Computed values

Q: What does r2SCAN meta-GGA give for the (010) surface of Ca5LaN4 (C2/m) (3.6 Å film)?
A: The average nearest-neighbor distance is 2.238 Å, the geometric slab thickness excluding atomic radii is 2.931 Å and the minimum interatomic distance is 2.202 Å.

Task: estimate the r2SCAN meta-GGA result for monoclinic SrOsO3(001) (C2/m) (film thickness 4.1 Å).
Answer: average nearest-neighbor distance 1.954 Å, geometric slab thickness excluding atomic radii 2.594 Å and minimum interatomic distance 1.787 Å

Q: What does DFT (PBEsol) give for the (110) surface of IrBi2 (C2/m) (7.8 Å film)?
A: The average nearest-neighbor distance is 2.685 Å, the geometric slab thickness excluding atomic radii is 6.691 Å and the minimum interatomic distance is 2.651 Å.

Task: estimate the r2SCAN meta-GGA result for tetragonal Hf5AlPb2(101) (I4/mcm) (film thickness 4.9 Å).
Answer: average nearest-neighbor distance 2.869 Å, geometric slab thickness excluding atomic radii 3.782 Å and minimum interatomic distance 2.649 Å

Q: What does r2SCAN meta-GGA give for monoclinic Hf3ZnGa3(001) (C2/m) (film thickness 12.3 Å)?
A: The average nearest-neighbor distance is 2.585 Å, the geometric slab thickness excluding atomic radii is 10.93 Å and the minimum interatomic distance is 2.406 Å.

Task: estimate the r2SCAN meta-GGA result for the (010) surface of Sc6AsS5 (C2/m) (11.0 Å film).
Answer: average nearest-neighbor distance 2.552 Å, geometric slab thickness excluding atomic radii 9.444 Å and minimum interatomic distance 2.452 Å

Task: estimate the r2SCAN meta-GGA result for tetragonal WRhPt(100) (I4mm) (film thickness 5.5 Å).
Answer: average nearest-neighbor distance 2.575 Å, geometric slab thickness excluding atomic radii 3.914 Å and minimum interatomic distance 2.521 Å

Q: What does DFT (PBEsol) give for a slab model of the (110) surface of FrTlCl3 (~8 Å thick, outermost Cl replaced by Br)?
A: The average nearest-neighbor distance is 2.848 Å, the out-of-plane distance between the outermost atoms is 7.203 Å and the minimum distance d_min from a substitution site to any atom in the rest of the slab is 2.640 Å.

Task: estimate the r2SCAN meta-GGA result for the (100) surface of Mg2ScCu (I4/mmm) (11.1 Å film).
Answer: average nearest-neighbor distance 2.764 Å, geometric slab thickness excluding atomic radii 9.042 Å and minimum interatomic distance 2.587 Å

Q: What does r2SCAN meta-GGA give for the (11-20) surface of Ge3C (R-3m) (7.3 Å film)?
A: The average nearest-neighbor distance is 2.063 Å, the geometric slab thickness excluding atomic radii is 6.936 Å and the minimum interatomic distance is 1.910 Å.

Q: What does HSE06 hybrid DFT give for tetragonal Be2Y2SiO7(100) (P-421m) (film thickness 7.3 Å)?
A: The average nearest-neighbor distance is 1.681 Å, the geometric slab thickness excluding atomic radii is 6.030 Å and the minimum interatomic distance is 1.495 Å.

Q: What does DFT (PBEsol) give for tetragonal Au5CuBi4(110) (I4) (film thickness 6.1 Å)?
A: The average nearest-neighbor distance is 2.684 Å, the geometric slab thickness excluding atomic radii is 3.991 Å and the minimum interatomic distance is 2.559 Å.

Q: What does r2SCAN meta-GGA give for orthorhombic Pd6Cu5Ge(010) (Cmmm) (film thickness 12.6 Å)?
A: The average nearest-neighbor distance is 2.545 Å, the geometric slab thickness excluding atomic radii is 10.84 Å and the minimum interatomic distance is 2.497 Å.

Q: What does DFT (PBEsol) give for a (10-10) film of La3IrNi2Zn3 (about 12 Å thick (on the ordered crystal's own axes), with Ce for the outermost La)?
A: The average nearest-neighbor distance is 2.661 Å, the out-of-plane distance between the outermost atoms is 10.78 Å and the minimum distance d_min from a substitution site to any atom in the rest of the slab is 2.567 Å.

Task: estimate the r2SCAN meta-GGA result for monoclinic Rh3Sn4(100) (C2/m) (film thickness 12.5 Å).
Answer: average nearest-neighbor distance 2.635 Å, geometric slab thickness excluding atomic radii 11.28 Å and minimum interatomic distance 2.581 Å

Task: estimate the r2SCAN meta-GGA result for hexagonal La3AuAl3Si2(10-10) (P-62m) (film thickness 18.7 Å).
Answer: average nearest-neighbor distance 2.819 Å, geometric slab thickness excluding atomic radii 17.97 Å and minimum interatomic distance 2.541 Å

Q: What does r2SCAN meta-GGA give for rhombohedral KIrS2(11-20) (R3m) (film thickness 16.6 Å)?
A: The average nearest-neighbor distance is 2.531 Å, the geometric slab thickness excluding atomic radii is 16.08 Å and the minimum interatomic distance is 2.251 Å.

Task: estimate the r2SCAN meta-GGA result for the (010) surface of In2Ga3As3Sb2 (Cm) (6.4 Å film).
Answer: average nearest-neighbor distance 2.529 Å, geometric slab thickness excluding atomic radii 5.075 Å and minimum interatomic distance 2.426 Å

Task: estimate the DFT (PBEsol) result for a (100) film of La2Rh2Bi (about 8 Å thick (on the ordered crystal's own axes), with Nd for the outermost La).
Answer: average nearest-neighbor distance 2.692 Å, out-of-plane distance between the outermost atoms 6.166 Å and minimum distance d_min from a substitution site to any atom in the rest of the slab 2.643 Å

Task: estimate the HSE06 hybrid DFT result for tetragonal Rb2AsOF5(100) (I4mm) (film thickness 11.8 Å).
Answer: average nearest-neighbor distance 2.021 Å, geometric slab thickness excluding atomic radii 11.22 Å and minimum interatomic distance 1.652 Å

Q: What does DFT (PBEsol) give for rhombohedral MnFe4(0001) (R-3m) (film thickness 8.0 Å)?
A: The average nearest-neighbor distance is 2.315 Å, the geometric slab thickness excluding atomic radii is 6.939 Å and the minimum interatomic distance is 2.298 Å.

Task: estimate the DFT (PBEsol) result for the (11-20) surface of LaAuSn (P63mc) (4.8 Å film).
Answer: average nearest-neighbor distance 2.844 Å, geometric slab thickness excluding atomic radii 2.797 Å and minimum interatomic distance 2.843 Å

Q: What does DFT (PBEsol) give for tetragonal YbMn2Ge2(100) (I4/mmm) (film thickness 7.8 Å)?
A: The average nearest-neighbor distance is 2.489 Å, the geometric slab thickness excluding atomic radii is 6.059 Å and the minimum interatomic distance is 2.345 Å.

Task: estimate the r2SCAN meta-GGA result for monoclinic PtPd2Ag6(100) (C2/m) (film thickness 12.7 Å).
Answer: average nearest-neighbor distance 2.790 Å, geometric slab thickness excluding atomic radii 11.29 Å and minimum interatomic distance 2.694 Å

Task: estimate the r2SCAN meta-GGA result for the (10-11) surface of ScVO3 (R-3) (8.5 Å film).
Answer: average nearest-neighbor distance 1.927 Å, geometric slab thickness excluding atomic radii 8.101 Å and minimum interatomic distance 1.748 Å

Task: estimate the HSE06+D3 result for a free-standing 2D crystal of orthorhombic boron monoselenide (Fmm2) (4-layer-thick film).
Answer: average nearest-neighbor distance 1.893 Å, out-of-plane distance between the outermost atoms 25.78 Å and mean interlayer spacing ⟨d⟩ 7.406 Å

Task: estimate the r2SCAN meta-GGA result for tetragonal Zr3Fe2Ir(110) (P4/mmm) (film thickness 9.0 Å).
Answer: average nearest-neighbor distance 2.717 Å, geometric slab thickness excluding atomic radii 7.055 Å and minimum interatomic distance 2.646 Å

Task: estimate the DFT (PBEsol) result for a slab model of the (100) surface of Hf2In5 (~10 Å thick, outermost In replaced by Tl).
Answer: average nearest-neighbor distance 2.955 Å, out-of-plane distance between the outermost atoms 9.409 Å and minimum distance d_min from a substitution site to any atom in the rest of the slab 2.838 Å

Q: What does HSE06 hybrid DFT give for orthorhombic dicalcium manganate(010) (Pbam) (film thickness 9.2 Å)?
A: The average nearest-neighbor distance is 1.996 Å, the geometric slab thickness excluding atomic radii is 8.023 Å and the minimum interatomic distance is 1.850 Å.

Task: estimate the r2SCAN meta-GGA result for rhombohedral CoNiSn4(11-20) (R-3m) (film thickness 4.3 Å).
Answer: average nearest-neighbor distance 2.583 Å, geometric slab thickness excluding atomic radii 2.202 Å and minimum interatomic distance 2.555 Å

Task: estimate the r2SCAN meta-GGA result for the (100) surface of Ni3Cu2Al5 (Cmmm) (4.1 Å film).
Answer: average nearest-neighbor distance 2.467 Å, geometric slab thickness excluding atomic radii 2.214 Å and minimum interatomic distance 2.434 Å

Q: What does DFT (PBEsol) give for a slab model of the (010) surface of WSi2C3 (~14 Å thick, indexed on the ordered crystal's axes, outermost C replaced by Ge)?
A: The average nearest-neighbor distance is 1.965 Å, the out-of-plane distance between the outermost atoms is 15.05 Å and the minimum distance d_min from a substitution site to any atom in the rest of the slab is 2.452 Å.